Calculated properties

Pt₅Cu₃ (R-3m), V_Pt⁰ center (site 2 of 3), 32 atoms/cell
functional: PBEsol
electronic density of states near the Fermi level (within about 0.4 eV): 0.726 states/eV per atom

V2NiAu (P4/mmm), neutral Au vacancy, 32-atom cell
functional: HSE12
electronic density of states near the Fermi level (within about 0.4 eV): 0.520 states/eV per atom

Nb₅Pd₂ (I4/mmm), Pd_Nb⁰ center (next to 9 Nb and 5 Pd), 35 atoms/cell
functional: HSE06
electronic density of states near the Fermi level (within about 0.4 eV): 0.735 states/eV per atom

Ca2Au3InGa4 (P-4m2)
functional: r²SCAN
electronic density of states near the Fermi level (within about 0.4 eV): 0.374 states/eV per atom

Nb₃WAl₂C₂ (P3m1), B_C center (next to 6 Nb), substituted fraction x = 1/8
functional: rev-vdW-DF2
electronic density of states near the Fermi level (within about 0.4 eV): 0.379 states/eV per atom

Fe₈Co₇Ni (I4/mmm)
functional: PBEsol
electronic density of states near the Fermi level (within about 0.4 eV): 0.931 states/eV per atom
spin polarization P close to the Fermi level: -65.93 %
maximum local spin moment: 2.734 μB

La₆As₂SbBi₃ (P-1), Te_Bi center (site 2 of 2), substituted fraction x = 1/9
functional: r²SCAN+SOC
electronic density of states near the Fermi level (within about 0.4 eV): 0.195 states/eV per atom

MgAg₆Al (P-6m2), V_Ag⁰ center (site 1 of 2), 24 atoms/cell
functional: r²SCAN
remark: doubtful
electronic density of states near the Fermi level (within about 0.4 eV): 0.308 states/eV per atom

Mg₄La₅Ag (P4/mmm), Li_Ag center, substituted fraction x = 1/4
functional: r²SCAN
electronic density of states near the Fermi level (within about 0.4 eV): 1.004 states/eV per atom

Zr4SiC2 (Cmcm)
functional: PBEsol
electronic density of states near the Fermi level (within about 0.4 eV): 0.496 states/eV per atom
G_VRH: 100.5 GPa
VRH Young's modulus: 252.4 GPa
VRH Poisson's ratio: 0.255
longitudinal sound speed in the polycrystalline material: 6.979 km s⁻¹
shear sound speed (polycrystalline): 4.000 km s⁻¹

Hf₆ZrN₇ (C2/m), C_N center (site 3 of 4), substituted fraction x = 1/21
functional: OFR2
electronic density of states near the Fermi level (within about 0.4 eV): 0.300 states/eV per atom

Ba₄Au₃Zn (Pmm2), In_Zn center, substituted fraction x = 1/4
functional: LDA
electronic density of states near the Fermi level (within about 0.4 eV): 0.686 states/eV per atom